First-principles data

The reaction N-H* + MoO2Cl2 → N-MoO2Cl* + HCl at a full inhibitor layer of methanesulfonic acid (bound by MeSO3H + NH2* → CH3SO3* + NH3; 3.4 per nm²) on non-crystalline Si3N4 with 4.3 surface NH2 and 4.3 surface NH per square nanometer (1.16 nm² cell) was studied in r2SCAN+rVV10 (remark: one patch of a glass that a learned potential made; the slab has a lower form), where its d(Mo–N) of the reacting pair at the TS equals 2.07 Å, its d(N–H) of the reacting pair at the TS equals 1.44 Å, its d(Mo–Cl) of the reacting pair at the TS equals 2.71 Å and its d(H–Cl) of the reacting pair at the TS equals 1.47 Å.
Within r2SCAN+rVV10, the reaction [C5H5N]* + MoO2Cl2 → [C5H5N]·MoO2Cl2 at a full inhibitor layer of pyridine (bound by pyridine → pyridine*; 0.9 per nm²) on amorphous Al2O3 with 7.2 OH per nm² (1.11 nm² cell) (remark: one patch of a glass that a learned potential made; the slab has a lower form) is found to have a d(Mo–N) of the reacting pair at the TS of 2.80 Å and a d(N–Al) of the reacting pair at the TS of 2.60 Å.